Computed values

With r2SCAN+rVV10, we obtain for rhombohedral Bi(01-12) on a cubic YN(100) substrate (remark: this method failed a lab check: work of separation) a work per unit area to separate the interface into two free surfaces of 0.642 J m-2.
With r2SCAN+rVV10, we obtain for tetragonal YSi2(001) on a hexagonal Sc5Ge3(0001) substrate, coincidence cell 4 a work per unit area to separate the interface into two free surfaces of 2.60 J m-2, a shortest film–substrate distance of 2.41 Å and a contact potential difference of 2.13 eV.
Calculations on pyrite-type PdAs2(100) on a cubic NaBr(100) substrate with r2SCAN+rVV10 (remark: this method failed a lab check: work of separation) yield a work per unit area to separate the interface into two free surfaces of 0.347 J m-2.
With r2SCAN+rVV10, we obtain for L12 Ni3Si(110) on a cubic ZrO2(110) substrate (remark: this method failed a lab check: work of separation) a work per unit area to separate the interface into two free surfaces of 2.83 J m-2.
With r2SCAN+rVV10, we obtain for cubic NaCl(100) on an orthorhombic SrH2(001) substrate a work per unit area to separate the interface into two free surfaces of 0.437 J m-2, a shortest film–substrate distance of 2.33 Å and a dipole potential step across the interface of 0.343 eV.
With r2SCAN+rVV10, we obtain for Fm-3m NaI(100) on Pm-3m CsAu(110) a work per unit area to separate the interface into two free surfaces of 0.252 J m-2, a shortest film–substrate distance of 3.10 Å and a dipole potential step across the interface of 0.501 eV.
Calculations on hexagonal Sm(0001) on an orthorhombic TiSi(001) substrate, coincidence cell 2 with r2SCAN+rVV10 yield a work per unit area to separate the interface into two free surfaces of 2.75 J m-2, a shortest film–substrate distance of 2.83 Å and a contact potential difference of -0.560 eV.
Calculations on P21/m MoTe2(001) on P-3m1 Ge2As2Te5(0001) with r2SCAN+rVV10 (remark: this method failed a lab check: work of separation) yield a work per unit area to separate the interface into two free surfaces of 0.296 J m-2.
Calculations on orthorhombic Sb2Se3(100) on a hexagonal PbI2(0001) [4H polytype] substrate with r2SCAN+rVV10 yield a work per unit area to separate the interface into two free surfaces of 0.171 J m-2, a shortest film–substrate distance of 3.81 Å and a dipole potential step across the interface of 0.0578 eV.
With r2SCAN+rVV10, we obtain for cubic NiAl(110) on a tetragonal BaMoO4(001) substrate (remark: this method failed a lab check: work of separation) a work per unit area to separate the interface into two free surfaces of 0.924 J m-2.
With r2SCAN+rVV10, we obtain for L10 MnPt(001) on a cubic CaSe(100) substrate (remark: this method failed a lab check: work of separation) a work per unit area to separate the interface into two free surfaces of 1.36 J m-2.
Calculations on trigonal MgBr2(0001) on a hexagonal ZnO(0001)A substrate with r2SCAN+rVV10 yield a work per unit area to separate the interface into two free surfaces of 0.533 J m-2, a shortest film–substrate distance of 1.94 Å and a dipole potential step across the interface of 0.958 eV.
With r2SCAN+rVV10, we obtain for trigonal Pr2O3(0001) on an anti-Ruddlesden–Popper Ca4Bi2O(001) substrate a work per unit area to separate the interface into two free surfaces of 1.04 J m-2, a shortest film–substrate distance of 2.19 Å and a dipole potential step across the interface of -0.313 eV.
Calculations on hexagonal Mg(0001) on a hexagonal Nb2GaC(0001) substrate, coincidence cell 2 with r2SCAN+rVV10 yield a work per unit area to separate the interface into two free surfaces of 2.98 J m-2, a shortest film–substrate distance of 2.99 Å and a contact potential difference of -0.909 eV.
With r2SCAN+rVV10, we obtain for Pca21 HfO2(110) on I-43d Bi4Si3O12(110) a work per unit area to separate the interface into two free surfaces of 1.56 J m-2, a shortest film–substrate distance of 1.99 Å and a dipole potential step across the interface of 0.350 eV.
With r2SCAN+rVV10, we obtain for 4H-CdBr2(0001) [4H polytype] on a tetragonal CuInSe2(101) substrate a work per unit area to separate the interface into two free surfaces of 0.167 J m-2, a shortest film–substrate distance of 3.47 Å and a dipole potential step across the interface of -0.0278 eV.
Calculations on zinc-blende ZnTe(110) on a chalcopyrite CuInTe2(110) substrate with r2SCAN+rVV10 yield a work per unit area to separate the interface into two free surfaces of 0.882 J m-2, a shortest film–substrate distance of 2.56 Å and a dipole potential step across the interface of 0.00174 eV.
With r2SCAN+rVV10, we obtain for Zr(0001) bonded to antifluorite-structured Li2O(111) (remark: this method failed a lab check: a work of adhesion's change between two substrates) a reversible work per unit area to separate the interface into two free surfaces of 0.810 J m-2, a metal–substrate work of adhesion W_a (not exceeding 2σ_metal) of 0.808 J m-2 and a contact angle (CA) of 126 degrees.
With r2SCAN+rVV10, we obtain for Im-3m Na(100) on P4/mmm MnGa(001), fit 2 a work per unit area to separate the interface into two free surfaces of 1.27 J m-2, a shortest film–substrate distance of 2.96 Å and a contact potential difference of -2.05 eV.
Calculations on rhombohedral KLaTe2(11-20) on a cubic Si(100) substrate with r2SCAN+rVV10 yield a work per unit area to separate the interface into two free surfaces of 0.954 J m-2, a shortest film–substrate distance of 2.58 Å and a dipole potential step across the interface of -1.79 eV.
Calculations on trigonal CaCd2P2(10-11) on a tetragonal AgAlSe2(110) substrate with r2SCAN+rVV10 yield a work per unit area to separate the interface into two free surfaces of 0.587 J m-2, a shortest film–substrate distance of 2.41 Å and a dipole potential step across the interface of -1.41 eV.
With r2SCAN+rVV10, we obtain for R-3m RbTmO2(0001) on P42/mnm SnO2(101) a work per unit area to separate the interface into two free surfaces of 0.629 J m-2, a shortest film–substrate distance of 2.97 Å and a dipole potential step across the interface of -4.11 eV.
Calculations on trigonal La2O3(0001) on a trigonal SrMg2Sb2(0001) substrate with r2SCAN+rVV10 yield a work per unit area to separate the interface into two free surfaces of 1.14 J m-2, a shortest film–substrate distance of 1.99 Å and a dipole potential step across the interface of -1.36 eV.
With r2SCAN+rVV10, we obtain for hexagonal Mg(10-11) on a ferroelectric orthorhombic HfO2(110) substrate (remark: this method failed a lab check: work of separation) a work per unit area to separate the interface into two free surfaces of 1.40 J m-2.